a-SiO₂ with a surface OH coverage of 4.1 per nm², reaction APTES → C9H22NO3Si* + H* (by N-H scission, opening one of the surface's Si-O bonds; APTES = (3-aminopropyl)triethoxysilane), 1.45 nm² supercell, gas pressure 10 Pa
functional: transition-state theory on ωB97M-V//r²SCAN+rVV10
remark: r2SCAN+rVV10 missed its lab check on sticking probabilities; a lower path may exist; one patch of a glass that a learned potential made; the slab has a lower form; with estimated vibrations
log10(k/s⁻¹) from the adsorbed state at 250 °C: 0.7

amorphous HfO2 with 6.7 OH per nm², reaction O-[C4H12NSi]* + HfCp(NMe2)3 → O-Hf(C5H5)(NMe2)2* + [C4H12NSi]NMe2 (HfCp(NMe2)3 = (cyclopentadienyl)tris(dimethylamido)hafnium) at a full inhibitor layer of bis(dimethylamino)dimethylsilane (bound by SiMe2(NMe2)2 + H* → SiC4H12N* + C2H7N; 1.7 per nm²), less one molecule per cell,, 1.19 nm² cell, gas at 10 Pa
functional: transition-state theory on ωB97M-V//r²SCAN+rVV10
remark: not checked against measurements; from a constrained structure, not a true saddle; one patch of a glass that a learned potential made; with estimated vibrations
log10(k/s⁻¹) from the adsorbed state at 250 °C: -11.1

Cu(111) (clean surface), reaction SiMe3(NHSiMe3) → SiMe3* + NHSiMe3* (SiMe3(NHSiMe3) = hexamethyldisilazane), 0.88 nm² supercell, gas pressure 10 Pa
functional: transition-state theory on optB88-vdW//r²SCAN+rVV10
remark: r2SCAN+rVV10 missed its lab check on sticking probabilities; crowded by its periodic images; with estimated vibrations
log10(k/s⁻¹) from the adsorbed state at 250 °C: -7.2

Ru(0001) (clean surface), reaction Hf(NMe2)4 → C8H23HfN4* + H* (by C-H scission; Hf(NMe2)4 = tetrakis(dimethylamido)hafnium) at a full inhibitor layer of acetylacetone (enol) (bound by Hacac → C5H7O2* + ½ H2; 2.5 per nm²), 1.57 nm² supercell, gas pressure 10 Pa
functional: transition-state theory on optB88-vdW//r²SCAN+rVV10
remark: not checked against measurements; the inhibitors move aside, over an unknown barrier; with estimated vibrations
log10(k/s⁻¹) from the adsorbed state at 250 °C: -0.9

a-Al₂O₃ with a surface OH coverage of 7.2 per nm², reaction O-[C4H12NSi]* + Hf(NMe2)4 → O-Hf(NMe2)3* + [C4H12NSi]NMe2 (Hf(NMe2)4 = tetrakis(dimethylamido)hafnium) at a full inhibitor layer of bis(dimethylamino)dimethylsilane (bound by SiMe2(NMe2)2 + H* → SiC4H12N* + C2H7N; 1.8 per nm²), less one molecule per cell,, 1.11 nm² supercell, gas pressure 10 Pa
functional: transition-state theory on rev-vdW-DF2//r²SCAN+rVV10
remark: not checked against measurements; crowded by its periodic images; from a constrained structure, not a true saddle; one patch of a glass that a learned potential made; the slab has a lower form; with estimated vibrations
log10(k/s⁻¹) from the adsorbed state at 250 °C: -3.1

bare TiN(100) surface, reaction [C6H4N3]* + Ru(EtCp)2 → EtCp* + [C6H4N3]Ru(EtCp)* (Ru(EtCp)2 = bis(ethylcyclopentadienyl)ruthenium) at a full inhibitor layer of benzotriazole (bound by benzotriazole → C6H4N3* + ½ H2; 5.0 per nm²), 1.78 nm² supercell, gas pressure 10 Pa
functional: transition-state theory on optB88-vdW//r²SCAN+rVV10
remark: not checked against measurements; a surface atom is drawn up, over an unknown barrier; from a constrained structure, not a true saddle; its electronic state is in doubt; with estimated vibrations
log10(k/s⁻¹) from the adsorbed state at 250 °C: -108.0

amorphous Si₃N₄, surface groups: 4.3 NH₂/nm² + 4.3 NH/nm², reaction [CHO2]* + HfCl4 → Cl* + [CHO2]HfCl3 at a full inhibitor layer of HCOOH (bound by HCOOH + NH2* → CHO2* + NH3; 4.3 per nm²), 1.16 nm² supercell, gas pressure 10 Pa
functional: transition-state theory on optB88-vdW//r²SCAN+rVV10
remark: not checked against measurements; its edge-sharing tetrahedra may be unusually reactive; one patch of a glass that a learned potential made; the slab has a lower form; with estimated vibrations
log10(k/s⁻¹) from the adsorbed state at 250 °C: -8.5

W(110) (clean surface), reaction Ru(EtCp)2 → Ru(EtCp)* + EtCp* (Ru(EtCp)2 = bis(ethylcyclopentadienyl)ruthenium), 1.13 nm² supercell, gas pressure 10 Pa
functional: transition-state theory on rev-vdW-DF2//r²SCAN+rVV10
remark: this method missed its lab check on sticking probabilities; a higher saddle may lie on the way; crowded by its periodic images; the adsorbed molecule has a nearly broken bond; with estimated vibrations
log10(k/s⁻¹) from the adsorbed state at 250 °C: 4.6

a-TiO₂ with a surface OH coverage of 4.1 per nm², reaction [C5H5N]H* + Hf(NMe2)4 → [C5H5N]Hf(NMe2)3* + HNMe2 (Hf(NMe2)4 = tetrakis(dimethylamido)hafnium) at a full inhibitor layer of pyridine (bound by pyridine + H* → C5H6N*; 1.4 per nm²), 1.46 nm² supercell, gas pressure 10 Pa
functional: transition-state theory on HSE06-D3(BJ)//r²SCAN+rVV10
remark: not checked against measurements; a lower path may exist; from a constrained structure, not a true saddle; one patch of a glass that a learned potential made; the reference layer relaxed to a lower form; the top may be a constrained point on the way into the layer; with estimated vibrations
log10(k/s⁻¹) from the adsorbed state at 250 °C: 4.4